| Compound | Space group | System | Method | Remark | Result |
|---|---|---|---|---|---|
| hydroxylated anatase TiO2(001) surface (4.7 terminal OH/nm²) | - | Si atom (in H2ISi; bonded to 2 H and I, and to O of the surface) of reacted SiH2I2 (split into H2ISi (on O) and I (on Ti)), adsorbed at an areal density of 0.78/nm² | HSE06 ΔSCF on r²SCAN+rVV10 geometries | not checked against measurements; the real surface's full reconstruction is left out; other products may be lower | ΔBE(Si 2p3/2) vs. Si bonded to 2 H and 2 I in SiH2I2(g) -1.23 eV |
| amorphous indium gallium zinc oxide with an atomic ratio of In:Ga:Zn = 2:1:3 | - | O atom (bonded to 1 In, 1 Ga and 2 Zn; 2.91 Å from the defect) at an O vacancy (charge 0; the missing O was bonded to 3 In and 1 Zn; nearest metals In at 1.9 Å, Zn at 2.3 Å, In at 2.4 Å, In at 2.5 Å and Zn at 2.8 Å) | r²SCAN | not checked against measurements; a learned potential made the glass; it may ionize in a larger cell; with the core hole its sign may differ | initial-state O 1s core-level shift (CLS) from the mean O binding energy in the defect-free film 0.90 eV; O 1s BE shift (initial state only, same atom, defective minus pristine) 0.18 eV |
| α-cristobalite SiO2(101) surface with 4.9 single silanol groups per nm² | - | C atom (in a molecule with no bond to the surface; bonded to 3 H and N) of intact adsorbed MeNH2, adsorbed at an areal density of 0.61/nm² | HSE06 ΔSCF on r²SCAN+rVV10 geometries | its lab check passed, but had no case like this | BE(C 1s) relative to E_vac of the surface prior to adsorption (single-line experimental calibration) 291.58 eV |
| ZrSi2 | Cmcm | S bound to the Si vacancy, minimum-energy site among the crystallographically distinct Si positions | RPBE on rescaled r²SCAN geometries | not checked against measurements; includes the vacancy's move to another kind of site | base-10 logarithm of the number of vacancies per host atom needed to bind half of the sulfur atoms at 100 °C -47.8; base-10 logarithm of the number of vacancies per host atom needed to bind half of the sulfur atoms at 400 °C -26.6; base-10 logarithm of the number of vacancies per host atom needed to bind half of the sulfur atoms at 800 °C -16.7 |
| Zn-substituted AlP (F-43m, Al-site dopant fraction 6.25%, dopant concentration 1.5×10²¹ cm⁻³) | - | periodic dopants in the neutral charge state, lattice vectors of the r2SCAN-relaxed undoped host, spin-orbit effects omitted | TASK on r²SCAN geometries | not checked against measurements | VBM position above EF 0.176 eV; EC − EF 2.603 eV |
| tetragonal TiBaO3 | - | Pd interstitial (Pd_{i}), using elemental reference phases for the atomic chemical potentials | r²SCAN with HSE06 band edges | the perfect host is probably unstable at 0 K; a lower state may be missing; not checked against measurements | formation energy with the Fermi level at midgap 2.95 eV; thermodynamically stable charge state at EF = E_VBM + Eg/2 2 e |
| a-In-Zn-O (cation ratio In:Zn = 1:1) | - | O atom (neighbours Zn at 1.99 Å (which has 4 O), In at 2.13 Å (5 O), In at 2.14 Å (5 O), In at 2.15 Å (5 O); 2.81 Å from the defect) at an O vacancy (charge +2; the missing O was bonded to 3 In and 1 Zn; nearest metals In at 2.0 Å, Zn at 2.2 Å, In at 2.4 Å, In at 2.5 Å and In at 3.5 Å), 1 eV broadening, energies calibrated against the measured ZnO peak | r²SCAN with half a core hole | not checked against measurements; a learned potential made the glass | O K-edge XAS peak cross-section (1st of 2 peaks) 0.99 Mb; X-ray absorption cross-section σ at the 2nd of 2 O K-edge peaks 1.12 Mb |
| rutile TiO2 with 1 V for Ti and 1 N for O in 16 formula units | - | lowest arrangement found, stress-free, space group Cm, the ideal rutile cell's axes a ≤ b | r²SCAN+rVV10 | not checked against measurements; the cell is polar, so this may be a frozen ferroelectric's response; undoped rutile TiO2 comes out much too soft; includes local shifts around the defects | ionic polarization calculated from formal charges 11.9 μC cm⁻² |
| TaC | Fm-3m | free-standing (110) nanofilm (thickness 1.74 nm), number of atomic layers N = 11 | PBEsol on rescaled r²SCAN geometries | this method missed its lab check on elements' work functions | work function Φ 4.12 eV |
| H at an interstitial site in amorphous In-W-Zn oxide (In:W:Zn = 3:1:2 at. ratio) | - | 155-atom model no. 3, EF = E_CBM, chemical potential from ½H2 | r²SCAN | a learned potential made the glass; not checked against measurements | formation energy at the most stable site in charge state +1 -0.97 eV; formation energy at the most stable site in charge state -1 (hydride only at charge -1) 0.33 eV |
| SiMe3Cl adsorbed on GaAs(100)-(2×2), ending in As-S pairs | - | coverage 0.78 per nm², intact | r²SCAN+rVV10 | - | E_def,surf 0.01 eV; E(adsorbate in adsorbed geometry) − E(relaxed free adsorbate) 0.01 eV; adsorbate-surface interaction energy relative to the deformed fragments -0.61 eV; non-local dispersion part of the adsorption energy -0.35 eV |
| amorphous indium gallium zinc oxide with an atomic ratio of In:Ga:Zn = 1:1:2 | - | Zn atom (neighbours O at 1.89, 1.95 and 1.95 Å; H at 1.61 Å; nearest metal In at 2.88 Å; 1.61 Å from the defect) at an O vacancy holding one H (charge -1; as H on metal; the missing O was bonded to 1 In, 1 Ga and 2 Zn; nearest metals In at 1.6 Å, Ga at 1.6 Å, Zn at 2.5 Å, Ga at 2.9 Å and Zn at 2.9 Å) | r²SCAN ΔSCF | not checked against measurements; a learned potential made the glass; metals trap two of the electrons, and in HSE06 such forms are almost never as stable as charge +1; without the cell's charged background, about 0.2 eV higher per unit of positive charge | zinc 2p core-level binding energy minus its mean value in the film without defects -0.50 eV |
| non-crystalline InGaZnO4 formed by cooling at 3 kelvin per picosecond | - | O vacancy with one H 2.8 Å away (charge 0; as H on metal; the missing O was bonded to 1 Ga and 3 Zn; the metals nearest to the vacant site are Zn at 1.9 Å, In at 2.2 Å, Zn at 2.6 Å, Zn at 2.7 Å and Zn at 3.1 Å) | HSE06 on r²SCAN geometries | not checked against measurements; a learned potential made the glass; it may ionize in a larger cell; this form is never the stable one in HSE06 | RMS field spread σB of the whole In, Ga and H EPR hyperfine pattern about its center of gravity 184.5 mT; standard deviation of the complete electron paramagnetic resonance line shape from hyperfine coupling to all indium, gallium and hydrogen nuclei but the single largest contributor 17.2 mT; spin-density participation ratio normalised to a cell of about 170 atoms 0.059 |
| NH3* → NH2* + H* on ethylbenzene-precovered Mo(321) (1.2 molecules/nm²) | - | 1.67 nm² cell, PhEt: ethylbenzene | RPBE//rev-vdW-DF2 | not checked against measurements | reaction energy for separately adsorbed reactants and products -1.32 eV |
| TiSi2 | Fddd | free-standing 0.87 nm thick (111) film, with a the shortest axis and c the longest, 14 atomic layers, both faces Si-terminated and cut 0.28 Å above the next Si layer, with 4.4 H atoms/nm² adsorbed in an ordered layer on the top face | PBEsol on rescaled r²SCAN geometries | not checked against measurements; for the clean film: partly reconstructed from the ideal cut | E_ads per H atom (vs. ½ H2, negative = exothermic, ZPE excluded) -0.37 eV |
| gas-phase ligand exchange Pt(CH3)3Cp + GeH4 → PtH(CH3)2Cp + GeH3CH3 | - | - | ωB97X-D3(BJ) | - | 298 K reaction entropy at 1 bar 16.1 J/(mol K); ZPE contribution to the enthalpy of reaction 4.1 kJ/mol |